Calculated properties

compound	space group	system	experiment	functional	remark	result
distorted-rutile NbO2	I41/a	at a pressure of 3 GPa	-	hybrid DFT (HSE06)	-	calculated smallest direct gap 1.610 eV
Mg2HgZnS4	P3m1	-	-	DD-r2SCANH	-	calculated smallest direct gap 2.605 eV
Cd6SnO8	Fm-3m	at a pressure of 2 GPa	-	GW (G0W0@r2SCAN)	-	calculated smallest direct gap 1.112 eV
AgI3	R-3m	-	-	PBEsol0	-	calculated smallest direct gap 1.536 eV
MgCd3Te4	I-42m	+1.5% biaxial strain in the (110) plane	-	r2SCANh	-	calculated smallest direct gap 1.924 eV
LuInTe3	Cmc21	-	-	HSE06+D3(BJ)	-	calculated smallest direct gap 1.430 eV
C4H5N3Se	P-1	-	-	rVV10	-	calculated smallest direct gap 3.208 eV
15R-ZnS	-	-	ZnS (zincblende, F-43m): band gap = 3.68 eV (300 K)	LAK	-	calculated smallest direct gap 3.142 eV
Mg2TaN3	C2/c	+1.5% axial strain along [010] at fixed cross-section	-	DFT (PBEsol)	-	calculated smallest direct gap 2.330 eV
SnO	Pmn21	-	SnO (P4/nmm): smallest direct gap = 2.5 eV	B3PW91	-	calculated smallest direct gap 3.228 eV
C4H6N2O4	P-1	at a pressure of 3 GPa	-	r2SCAN+D3(BJ)-ATM	-	calculated smallest direct gap 3.385 eV
ordered CdS0.75Te0.25	Pm	-	-	hybrid DFT (HSE06)	-	calculated smallest direct gap 1.321 eV
Yb2O2Se	P-3m1	at a pressure of 3 GPa	-	DFT (PBEsol)	4f levels left out	calculated smallest direct gap 2.132 eV
BeAg2SiTe3S	P1	-	-	PBEsol+D3	-	calculated smallest direct gap 1.046 eV
SnGe5SeTe5	Cm	-	-	mBJ	-	calculated smallest direct gap 0.760 eV
Mg3BN3	P4/mmm	-	-	GW (G0W0@r2SCAN)	-	calculated smallest direct gap 1.987 eV
Y4LaIn3O12	P-1	-	-	GW (G0W0@r2SCAN)	-	calculated smallest direct gap 4.686 eV
In3Ga4AlAs8	Pm	-	-	CAM-B3LYP	-	calculated smallest direct gap 2.991 eV
ordered ZnS0.75Se0.25	P-4m2	-	-	N12	-	calculated smallest direct gap 2.176 eV
C2Br3N	P21/c	at a pressure of 1.5 GPa	-	DD-PBE0	-	calculated smallest direct gap 5.817 eV
Mg2HgZn2Te5	R3m	-	-	DFT (LDA)	-	calculated smallest direct gap 0.590 eV
Ag2ZnGa2S5	Cm	using the Ag2ZnIn2S5 cell parameters	-	hybrid DFT (HSE06)	-	calculated smallest direct gap 1.367 eV
rutile SnO2	P42/mnm	-	band gap = 3.6 eV (0 K)	evGW@r2SCAN	doubtful: differences from other cells or methods may come from unequal k-meshes, smearings or other settings	calculated smallest direct gap 3.599 eV
BaCaPb	Pnma	-0.5% (100) biaxial strain	-	hybrid DFT (HSE06)	-	calculated smallest direct gap 0.712 eV
In4AlPAs4	Cm	+2% (001) biaxial strain	-	DFT (r2SCAN)	-	calculated smallest direct gap 0.533 eV
La2Sn2O7	Fd-3m	+0.75% shear strain between [001] and [110]	unstrained La2Sn2O7 (cubic, Fd-3m): optical gap = 3.93 eV (hydrothermal powder, 13 nm crystallites, from absorption edge, UV-vis diffuse reflectance)	DFT (PBEsol)	-	calculated smallest direct gap 2.826 eV
Al5AgSeS7	R3m	-	-	DD-r2SCANH	-	calculated smallest direct gap 2.737 eV
CaMgSn2O6	Pmn21	using the CaMgTi2O6 cell parameters	-	DFT (r2SCAN)	-	calculated smallest direct gap 3.992 eV
Ca2SnO4	Pbam	+3% biaxial strain in (100), no Poisson relaxation	unstrained Ca2SnO4 (Pbam): band gap = 5.05 eV	DFT (PBEsol)	-	calculated smallest direct gap 2.565 eV
Te2I	C2/m	+4.5% shear deformation between [001] and [010]	-	HSE06+D3	-	calculated smallest direct gap 1.365 eV; energy relative to the unstrained cell 2.480 meV/atom; shear stress 0.448 GPa
BaCa3S4	P4/mmm	-	-	RS-DDH	-	calculated smallest direct gap 3.470 eV
Pb3MgS4	P4/mmm	+3% (001) biaxial strain	-	hybrid DFT (HSE06)	-	calculated smallest direct gap 0.916 eV; hole mass (harmonic mean over directions) 0.159 m_e; energy relative to the unstrained cell 17.69 meV/atom; mean in-plane stress, positive in tension 3.563 GPa